## BeSeO<sub>4</sub> in I-4, tetragonal, on the lattice of BeSO4
MACE-MPA-0 (machine-learned potential) results
modulus of rigidity (Hill average): 33.51 GPa
E<sub>VRH</sub>: 83.28 GPa
elastic constant C<sub>11</sub>: 97.23 GPa
elastic constant C<sub>12</sub>: 6.17 GPa
elastic constant C<sub>13</sub>: 49.69 GPa
elastic constant C<sub>33</sub>: 101.2 GPa

## InS in P-6m2, hexagonal, on the lattice of InSe
PET-OMat-S+D3(BJ) (machine-learned potential) results
modulus of rigidity (Hill average): 10.89 GPa
E<sub>VRH</sub>: 25.85 GPa
elastic constant C<sub>11</sub>: 54.30 GPa
elastic constant C<sub>12</sub>: 13.69 GPa
elastic constant C<sub>13</sub>: 3.36 GPa
elastic constant C<sub>33</sub>: 11.27 GPa

## ordered Ga<sub>0.5</sub>In<sub>1.5</sub>O<sub>3</sub> in R-3, rhombohedral
PBE results
modulus of rigidity (Hill average): 59.98 GPa
E<sub>VRH</sub>: 154.8 GPa
elastic constant C<sub>11</sub>: 258.3 GPa
elastic constant C<sub>12</sub>: 113.2 GPa
elastic constant C<sub>13</sub>: 63.64 GPa

## ZrSSe in P3m1, trigonal
optB88-vdW results
modulus of rigidity (Hill average): 24.34 GPa
E<sub>VRH</sub>: 59.92 GPa
elastic constant C<sub>11</sub>: 124.5 GPa
elastic constant C<sub>12</sub>: 26.74 GPa
elastic constant C<sub>13</sub>: 10.83 GPa

## Ca<sub>2</sub>Zn<sub>3</sub>Si in R-3m, rhombohedral
PET-OMAD-S (machine-learned potential) results
modulus of rigidity (Hill average): 33.74 GPa
E<sub>VRH</sub>: 84.27 GPa
elastic constant C<sub>11</sub>: 108.1 GPa
elastic constant C<sub>12</sub>: 34.93 GPa
elastic constant C<sub>13</sub>: 33.98 GPa
elastic constant C<sub>33</sub>: 84.56 GPa

## MgZn<sub>2</sub>S<sub>2</sub>Se in P3m1, trigonal
PET-OMat-S+D3(BJ) (machine-learned potential) results
modulus of rigidity (Hill average): 23.88 GPa
E<sub>VRH</sub>: 63.85 GPa
elastic constant C<sub>11</sub>: 106.3 GPa
elastic constant C<sub>12</sub>: 48.03 GPa
elastic constant C<sub>13</sub>: 40.74 GPa
elastic constant C<sub>33</sub>: 115.0 GPa

## RuCu3 in C2/m
PET-OMat-S (machine-learned potential) results
modulus of rigidity (Hill average): 60.95 GPa
E<sub>VRH</sub>: 163.4 GPa
ν<sub>VRH</sub>: 0.340
aggregate compressional wave velocity V<sub>P</sub>: 5.098 km s⁻¹
aggregate shear-wave velocity V<sub>S</sub>: 2.507 km s⁻¹
Debye temperature Θ<sub>D</sub> from the average sound velocity: 361.3 K

## ordered Al<sub>0.25</sub>In<sub>0.75</sub>P in P-43m, cubic
PET-OMat-S (machine-learned potential) results
modulus of rigidity (Hill average): 33.86 GPa
E<sub>VRH</sub>: 86.52 GPa
elastic constant C<sub>11</sub>: 94.49 GPa
elastic constant C<sub>12</sub>: 50.02 GPa
elastic constant C<sub>44</sub>: 44.89 GPa
ν<sub>VRH</sub>: 0.278

## Ti2RhAl3 in Pmm2
MACE-MPA-0 (machine-learned potential) results
modulus of rigidity (Hill average): 54.98 GPa
E<sub>VRH</sub>: 145.6 GPa
ν<sub>VRH</sub>: 0.324
aggregate compressional wave velocity V<sub>P</sub>: 6.484 km s⁻¹
aggregate shear-wave velocity V<sub>S</sub>: 3.307 km s⁻¹
Debye temperature Θ<sub>D</sub> from the average sound velocity: 443.5 K

## YSc<sub>2</sub>Al<sub>2</sub>N<sub>5</sub> in R-3m, rhombohedral
MACE-MPA-0 (machine-learned potential) results
modulus of rigidity (Hill average): 123.1 GPa
E<sub>VRH</sub>: 307.4 GPa
elastic constant C<sub>11</sub>: 380.7 GPa
elastic constant C<sub>12</sub>: 133.6 GPa
elastic constant C<sub>13</sub>: 88.95 GPa
elastic constant C<sub>33</sub>: 446.4 GPa

## Ga2Al4SbAs5 in P3m1
PET-OMat-S (machine-learned potential) results
modulus of rigidity (Hill average): 35.35 GPa
E<sub>VRH</sub>: 88.77 GPa
elastic constant C<sub>11</sub>: 109.9 GPa
elastic constant C<sub>12</sub>: 38.83 GPa
elastic constant C<sub>13</sub>: 29.86 GPa
elastic constant C<sub>33</sub>: 127.7 GPa

## Li<sub>2</sub>PCl<sub>5</sub> in I4/m, tetragonal
SevenNet-l3i5 (machine-learned potential) results
modulus of rigidity (Hill average): 12.27 GPa
E<sub>VRH</sub>: 31.91 GPa
elastic constant C<sub>11</sub>: 51.71 GPa
elastic constant C<sub>12</sub>: 7.85 GPa
elastic constant C<sub>13</sub>: 13.51 GPa
elastic constant C<sub>33</sub>: 69.91 GPa

## ordered In<sub>0.5</sub>Al<sub>0.5</sub>As<sub>0.5</sub>P<sub>0.5</sub> in Pmm2, orthorhombic
PET-OMat-S (machine-learned potential) results
modulus of rigidity (Hill average): 34.38 GPa
E<sub>VRH</sub>: 87.33 GPa

## Pd8In3Bi in P-6m2
MACE-MPA-0 (machine-learned potential) results
modulus of rigidity (Hill average): 21.25 GPa
E<sub>VRH</sub>: 60.06 GPa
elastic constant C<sub>11</sub>: 165.6 GPa
elastic constant C<sub>12</sub>: 127.6 GPa
elastic constant C<sub>13</sub>: 63.96 GPa
elastic constant C<sub>33</sub>: 194.6 GPa

## Co<sub>5</sub>PtNi<sub>4</sub> in P3m1, trigonal
EAM (force field) results
modulus of rigidity (Hill average): 63.80 GPa
E<sub>VRH</sub>: 171.0 GPa
elastic constant C<sub>11</sub>: 268.0 GPa
elastic constant C<sub>12</sub>: 155.1 GPa
elastic constant C<sub>13</sub>: 113.8 GPa
elastic constant C<sub>33</sub>: 298.9 GPa

## PtNi<sub>5</sub>Ge<sub>2</sub>Si<sub>4</sub> in Pm, monoclinic
MACE-MPA-0 (machine-learned potential) results
modulus of rigidity (Hill average): 57.77 GPa
E<sub>VRH</sub>: 155.1 GPa
ν<sub>VRH</sub>: 0.342
aggregate compressional wave velocity V<sub>P</sub>: 5.425 km s⁻¹
aggregate shear-wave velocity V<sub>S</sub>: 2.659 km s⁻¹
Debye temperature Θ<sub>D</sub> from the average sound velocity: 381.7 K